Computed values

[LAK ΔSCF on r²SCAN geometries] amorphous InGaZnO4 (a-InGaZnO4), O atom (neighbours Ga at 1.95 Å (which has 5 O), Zn at 2.06 Å (4 O), In at 2.12 Å (5 O), In at 2.29 Å (5 O); 1.58 Å from the defect) at an O vacancy (charge +2; the missing O was bonded to 1 In, 1 Ga and 2 Zn; nearest metals Ga at 2.0 Å, Zn at 2.1 Å, Zn at 2.2 Å, In at 2.4 Å and Ga at 3.5 Å) (remark: not checked against measurements; a learned potential made the glass; without the cell's charged background, about 0.2 eV higher per unit of positive charge): XPS chemical shift ΔEb of the O 1s level relative to its mean in the defect-free film = 0.57 eV
[LAK ΔSCF on r²SCAN geometries] stack of HfO2 (monoclinic, (010) orientation) between TiN(001) electrodes with its oxygen content raised by 3.7 atoms/nm², O atom (bonded to 1 Ti at 1.97 Å and 3 Hf at 2.10 to 2.82 Å; 3.1 Å from the defect's centre; 2.1 Å into the monoclinic HfO2(010) from the electrode's outer plane) at an N vacancy (in the electrode's outer plane) in a stack (remark: atoms' shifts narrowly missed their lab check; one small model of the interface): defect-induced shift in the O 1s binding energy of the same atom = 0.17 eV
[HSE06 ΔSCF on r²SCAN geometries] amorphous In-Ga-Zn oxide (In:Ga:Zn = 4:2:3), O atom (of a hydroxyl; neighbours Ga at 2.11 Å (which has 6 O), In at 2.18 Å (6 O), In at 2.51 Å (6 O); H at 1.008 Å; 1.01 Å from the defect) at interstitial H (charge +1; as a hydroxyl; nearest metals Ga at 2.5 Å, In at 2.5 Å, In at 2.6 Å, Ga at 2.7 Å and In at 2.8 Å) (remark: a learned potential made the glass; without the cell's charged background, about 0.2 eV higher per unit of positive charge): XPS chemical shift ΔEb of the O 1s level relative to its mean in the defect-free film = 0.95 eV
[LAK ΔSCF on r²SCAN geometries] amorphous 10:1:1 indium-gallium-zinc oxide, O atom (neighbours In at 2.08 Å (which has 6 O), In at 2.12 Å (5 O), In at 2.17 Å (5 O)), defect-free, quenched sample 4 (remark: not checked against measurements; a learned potential made the glass): XPS chemical shift ΔEb of the O 1s level relative to its mean in the defect-free film = -0.51 eV
[r²SCAN ΔSCF on r²SCAN+rVV10 geometries] clean (10-10)-oriented GaN surface, O atom (bonded to C, and to Ga of the surface) of intact adsorbed acetic acid, coverage 1.01 per nm² (remark: not checked against measurements; at best metastable, as a reacted form is lower): ΔBE(O 1s) vs. O bonded to C in AcOH(g) = -2.99 eV, initial-state contribution to the O 1s core-level shift relative to O bonded to C in gas-phase AcOH = -0.59 eV, O 1s core-level shift minus its initial-state part, relative to O bonded to C in gas-phase AcOH = -2.40 eV
[HSE06 ΔSCF on r²SCAN geometries] sapphire (aluminum oxide), H-C pair (H_i–C_O), charge -1, atom: O with 4 Al at 1.80 to 2.08 Å, 2.6 Å from the defect (remark: such values missed their lab check): O 1s core-level shift relative to the perfect crystal = -0.88 eV
[PBEsol ΔSCF on r²SCAN geometries] a-SiO2 between two Ru(0001) contacts (1.1 extra O/nm²), O atom (bonded to 2 Si at 1.66 to 1.67 Å and 1 Ru at 2.44 Å; 2.5 Å into the amorphous SiO2 from the electrode's outer plane) in a stack (remark: atoms' shifts narrowly missed their lab check; one small model of the interface; the shift's zero is unsure by a few tenths of an eV): ΔEB(O 1s) relative to the a-SiO2 average taken 3–5.5 Å from the metal electrode = -0.10 eV, initial-state O 1s CLS relative to the average line 3 to 5.5 Å into the amorphous SiO2 from the metal = 0.68 eV, O 1s final-state shift vs. the mean BE in a-SiO2 at 3–5.5 Å from the metal = -0.78 eV
[HSE06 ΔSCF on r²SCAN geometries] amorphous 2:2:1 indium-gallium-zinc oxide, O atom (neighbours In at 2.09 Å (which has 5 O), In at 2.10 Å (6 O), In at 2.10 Å (3 O); 3.03 Å from the defect) at interstitial H (charge -1; as H on metal; nearest metals In at 1.7 Å, In at 3.1 Å, In at 3.2 Å, Ga at 3.4 Å and Ga at 3.5 Å) (remark: not checked against measurements; a learned potential made the glass; usually not the lowest form at this charge; includes a lasting rearrangement of the glass; without the cell's charged background, about 0.2 eV higher per unit of positive charge): XPS chemical shift ΔEb of the O 1s level relative to its mean in the defect-free film = -1.01 eV
[r²SCAN ΔSCF] amorphous 3:1:2 indium-gallium-zinc oxide, O atom (neighbours Zn at 1.91 Å (which has 4 O), Zn at 1.92 Å (4 O), In at 2.07 Å (5 O)), defect-free, quenched sample 5 (remark: not checked against measurements; a learned potential made the glass): XPS chemical shift ΔEb of the O 1s level relative to its mean in the defect-free film = -0.36 eV
[HSE06 ΔSCF on r²SCAN geometries] low quartz (silicon dioxide), Sn-Mg pair (Sn_Si–Mg_Si), charge -2, atom: O with 1 Sn at 1.87 Å and 1 Mg at 1.93 Å, 1.9 Å from the defect (remark: such values missed their lab check): O 1s core-level shift relative to the perfect crystal = -4.43 eV
[HSE06 ΔSCF on r²SCAN geometries] amorphous 1:1:2 indium-gallium-zinc oxide, O atom (neighbours Ga at 1.86 Å (which has 4 O), Zn at 2.09 Å (3 O), In at 2.12 Å (6 O), Zn at 2.13 Å (4 O); 3.5 Å from the defect) at an O vacancy (charge 0; the missing O was bonded to 3 In and 1 Zn; nearest metals In at 1.8 Å, Zn at 1.8 Å, In at 2.2 Å, In at 2.9 Å and Zn at 3.7 Å) (remark: not checked against measurements; a learned potential made the glass): XPS chemical shift ΔEb of the O 1s level relative to its mean in the defect-free film = 0.08 eV
[r²SCAN ΔSCF] amorphous Ga-Zn oxide (Ga:Zn = 1:5), O atom (of a hydroxyl; neighbours Zn at 1.97 Å (which has 4 O), Zn at 2.05 Å (4 O), Zn at 2.06 Å (4 O); H at 0.980 Å; 0.98 Å from the defect) at interstitial H (charge -1; as a hydroxyl; nearest metals Zn at 2.5 Å, Zn at 2.6 Å, Zn at 2.7 Å, Zn at 3.0 Å and Zn at 3.0 Å) (remark: a learned potential made the glass; it may ionize in a larger cell; metals trap two of the electrons, and in HSE06 such forms are almost never as stable as charge +1; without the cell's charged background, about 0.2 eV higher per unit of positive charge): XPS chemical shift ΔEb of the O 1s level relative to its mean in the defect-free film = 1.52 eV
[HSE06 ΔSCF on r²SCAN geometries] amorphous 2:1:1 indium-gallium-zinc oxide, O atom (neighbours Zn at 2.00 Å (which has 3 O), In at 2.06 Å (5 O), In at 2.11 Å (5 O); 2.92 Å from the defect) at an O vacancy (charge 0; the missing O was bonded to 3 In and 1 Zn; nearest metals Zn at 1.8 Å, In at 1.9 Å, In at 2.1 Å, In at 2.2 Å and In at 3.6 Å) (remark: not checked against measurements; a learned potential made the glass; includes a lasting rearrangement of the glass): XPS chemical shift ΔEb of the O 1s level relative to its mean in the defect-free film = -0.73 eV
[r²SCAN ΔSCF on HSE06 geometries] HfO2/SiO2 on Si(110), O atom (bonded to 2 Si at 1.64 Å with an angle of 129°; 3.0 Å from the defect's centre; 1.5 Å into the amorphous SiO2 from the Si/SiO2 interface at the channel's upper face) at a Si dangling bond (backed by three Si, a centre of the Pb family) (charge 0; spin moment 1 μB; 0.9 Å into the Si from the Si/SiO2 interface at the channel's upper face) in a stack (remark: atoms' shifts narrowly missed their lab check; one small model of the interface; the mean of any spin-split line): O 1s binding energy shift with respect to the average peak position within the amorphous SiO2 on top of the channel without the defect = -0.49 eV
[r²SCAN ΔSCF] bixbyite In2O3 (space group Ia-3), C on O's site next to C on O's site, charge +2, atom: O with 4 In at 2.10 to 2.28 Å, 3.3 Å from the defect (remark: such values missed their lab check): O 1s core-level shift relative to the perfect crystal = 1.09 eV, initial-state component of the oxygen 1s XPS chemical shift, referenced to the defect-free host = 1.14 eV, final-state term of the O 1s CLS (referenced to the defect-free bulk) = -0.05 eV
[HSE06 ΔSCF on r²SCAN geometries] amorphous In-Ga-Zn oxide (In:Ga:Zn = 1:3:2), O atom (of a hydroxyl; neighbours Ga at 1.90 Å (which has 4 O), Zn at 2.00 Å (4 O); H at 0.975 Å; 0.97 Å from the defect) at an O vacancy holding two H (charge +2; as one H on metal and a hydroxyl; the missing O was bonded to 2 Ga and 1 Zn; nearest metals Ga at 1.9 Å, Ga at 2.0 Å, Zn at 2.9 Å, Ga at 3.3 Å and Ga at 3.3 Å) (remark: a learned potential made the glass; without the cell's charged background, about 0.2 eV higher per unit of positive charge): XPS chemical shift ΔEb of the O 1s level relative to its mean in the defect-free film = 1.92 eV
[r²SCAN ΔSCF] amorphous Ga2O3, O atom (neighbours Ga at 1.77 Å (which has 4 O), Ga at 1.94 Å (3 O), Ga at 1.95 Å (6 O); 3.23 Å from the defect) at an O vacancy (charge 0; the missing O was bonded to 3 Ga; nearest metals Ga at 1.7 Å, Ga at 1.9 Å, Ga at 3.1 Å, Ga at 3.2 Å and Ga at 3.7 Å) (remark: not checked against measurements; a learned potential made the glass; includes a lasting rearrangement of the glass): XPS chemical shift ΔEb of the O 1s level relative to its mean in the defect-free film = -0.86 eV
[PBEsol ΔSCF on r²SCAN geometries] HZO (space group #7), vacancy-Al pair (V_O–Al_Hf), polar orthorhombic phase, Hf and Zr in alternate (001) planes, charge +1, on the O site with 2 Hf at 2.04 to 2.13 Å and 1 Zr at 2.17 Å, atom: O with 1 Al at 1.90 Å, 1 Hf at 2.10 Å and 1 Zr at 2.23 Å, 1.9 Å from the defect (remark: such values missed their lab check): O 1s XPS chemical shift vs. the equivalent site in the defect-free crystal = 0.37 eV, ΔEB(O 1s) relative to the perfect-crystal O site average = 0.14 eV
[HSE06 ΔSCF] HfO2/InAs(001) stack (In-terminated substrate), O atom (bonded to 1 Hf at 2.05 Å and 2 In at 2.10 to 2.13 Å; at the interface) in a stack (remark: atoms' shifts narrowly missed their lab check; one small model of the interface): oxygen 1s binding energy minus its average over the interior of the amorphous HfO2 layer = -0.48 eV
[HSE06 ΔSCF on r²SCAN geometries] amorphous 2:1:3 indium-gallium-zinc oxide, O atom (of a hydroxyl; neighbours Zn at 2.03 Å (which has 3 O), Zn at 2.08 Å (5 O), Zn at 2.09 Å (4 O), Zn at 2.20 Å (5 O); H at 1.059 Å; 1.06 Å from the defect) at interstitial H (charge -1; as a hydroxyl; nearest metals Zn at 2.3 Å, Zn at 2.4 Å, Zn at 2.5 Å, In at 2.5 Å and Zn at 2.7 Å) (remark: a learned potential made the glass; it may ionize in a larger cell; metals trap two of the electrons, and in HSE06 such forms are almost never as stable as charge +1; includes a lasting rearrangement of the glass; without the cell's charged background, about 0.2 eV higher per unit of positive charge): XPS chemical shift ΔEb of the O 1s level relative to its mean in the defect-free film = -0.12 eV
[r²SCAN ΔSCF on r²SCAN+rVV10 geometries] HfO2(-111) (monoclinic, hydroxylated, 2.3 terminal OH nm⁻² + 2.3 bridging OH nm⁻²), O atom (in CH3O; bonded to C, and to Hf of the surface; accepting 2 H bonds from O) of reacted SiMe3(OMe) (split into C3H9Si (on O) and CH3O (on Hf)), coverage 0.76 per nm² (remark: not checked against measurements; other products may be lower): core-level O 1s binding-energy shift (relative to O bonded to C and Si in gaseous SiMe3(OMe)) = -1.48 eV, initial-state part of the O 1s shift (relative to O bonded to C and Si in gaseous SiMe3(OMe)) = 0.37 eV, final-state (screening) part of the O 1s shift (relative to O bonded to C and Si in gaseous SiMe3(OMe)) = -1.85 eV
[r²SCAN ΔSCF] zincblende gallium(III) arsenide (space group #216), O-As pair (O_As–As_Ga), charge +1, atom: O with 3 Ga at 1.99 to 2.00 Å, part of the defect (remark: such values missed their lab check; one k-point can split like atoms by about 0.3 eV): O 1s core-level binding energy shift relative to substitutional O on the As site in charge state +1 = -0.17 eV, initial-state contribution to the O 1s core-level shift relative to substitutional O on the As site in charge state +1 = -0.25 eV, core-hole screening contribution to the O 1s binding-energy shift with respect to substitutional O_As with charge +1 = 0.08 eV
[r²SCAN ΔSCF] zircon-type ZrSiO4, O vacancy, charge 0, atom: O with 1 Si at 1.65 Å and 2 Zr at 2.14 to 2.24 Å, 2.4 Å from the defect (remark: such values missed their lab check): O 1s core-level shift relative to the perfect crystal = 0.20 eV, initial-state component of the oxygen 1s XPS chemical shift, referenced to the defect-free host = 0.29 eV, final-state term of the O 1s CLS (referenced to the defect-free bulk) = -0.09 eV
[RPBE ΔSCF on r²SCAN+rVV10 geometries] Ru(0001), with a quarter layer of O in hcp hollows (2×2), O atom (in ClMoO2; bonded to Mo) of the adsorbed product of the step MoO2Cl2 → MoO2Cl* + Cl*, coverage 0.99 per nm² (remark: not checked against measurements; the product may have lower forms): O 1s XPS chemical shift referenced to O bonded to Mo in the free MoO2Cl2 molecule after addition of the adsorbate-free surface's work function = -3.54 eV